Calculated properties

Ti-Ta-Nb-Rh compound TiTaNbRh (space group F-43m, No. 216) / LDA (remark: doubtful) / Fermi velocity averaged over the Fermi surface: 3.239 10⁵ m/s
half-Heusler ErPtBi, -1% biaxial strain in the (001) plane / GGA-PBEsol / Fermi velocity averaged over the Fermi surface: 0.695 10⁵ m/s / spin polarisation near the Fermi level: -90.67 % / largest on-site spin moment: 2.634 μB / ⟨σ_∥⟩ (tension positive): -1.531 GPa
Ag-Cd-Sn compound AgCdSn (space group I4mm, No. 107) / r²SCAN (remark: doubtful) / Fermi velocity averaged over the Fermi surface: 10.97 10⁵ m/s
Zr-Mg-Al compound Zr2MgAl (space group Cmmm, No. 65), on the lattice of Zr2ZnAl / r²SCAN (remark: doubtful) / Fermi velocity averaged over the Fermi surface: 3.222 10⁵ m/s
VPt (space group Pm-3m) / WC (remark: doubtful) / Fermi velocity averaged over the Fermi surface: 3.042 10⁵ m/s / spin polarisation near the Fermi level: 48.03 %
Ca2AgIn (space group P4/mmm) / rev-vdW-DF2 (remark: doubtful) / Fermi velocity averaged over the Fermi surface: 4.964 10⁵ m/s
ordered YTe0.5Se0.5 (space group R3m, No. 160), +1.5% uniaxial strain along [11-20], other dimensions held / r2SCAN+SOC (remark: doubtful) / Fermi velocity averaged over the Fermi surface: 2.807 10⁵ m/s
hcp rhodium / PBEsol+SOC (remark: doubtful) / Fermi velocity averaged over the Fermi surface: 3.742 10⁵ m/s
Nb-Mo-Zn compound Nb2MoZn (space group P4/mmm, No. 123), -0.75% uniaxial strain along [110] / PBEsol+SOC (remark: doubtful) / Fermi velocity averaged over the Fermi surface: 3.969 10⁵ m/s
Ni-Cu-Ga compound Ni2CuGa (space group P4/mmm, No. 123) / r2SCAN+rVV10 (remark: doubtful) / Fermi velocity averaged over the Fermi surface: 3.853 10⁵ m/s
Mg-Sc-Au compound Mg2ScAu (space group P4mm, No. 99) / SCAN+rVV10 (remark: doubtful) / Fermi velocity averaged over the Fermi surface: 5.971 10⁵ m/s
InSnSb (space group P3m1), -1.5% uniaxial strain along [0001] / LDA (remark: doubtful) / Fermi velocity averaged over the Fermi surface: 8.486 10⁵ m/s
Mo-Au-Cu compound MoAu2Cu (space group P4mm, No. 99) / MS-PBEl (remark: doubtful) / Fermi velocity averaged over the Fermi surface: 4.036 10⁵ m/s
TaPd2 (space group Immm), +1.2% biaxial strain in the (001) plane / optPBE-vdW / Fermi velocity averaged over the Fermi surface: 4.950 10⁵ m/s / total energy per atom referenced to zero strain: 4.797 meV per atom / ⟨σ_∥⟩ (tension positive): 4.027 GPa
Ag-Au-In compound AgAuIn2 (space group Amm2, No. 38) / r2SCAN+SOC (remark: doubtful) / Fermi velocity averaged over the Fermi surface: 11.46 10⁵ m/s
Ge1 Mo1 O2 (space group R-3m, No. 166), -3% uniaxial strain along [11-20], other dimensions held / HSE / Fermi velocity averaged over the Fermi surface: 7.198 10⁵ m/s / σ (uniaxial, tension positive): -9.450 GPa